First-principles data

Task: estimate the r2SCAN+U result for PbSb2O6-type MnSb2O6.
Answer: crystallographic density D_x 5.96 g cm⁻³ and E_hull (compound itself excluded from the hull) 27 meV per atom

Task: estimate the r2SCAN+U result for Ba2CoO4 in P2_1/c, #14.
Answer: modulus of rigidity (G) 31 GPa and Young modulus 81 GPa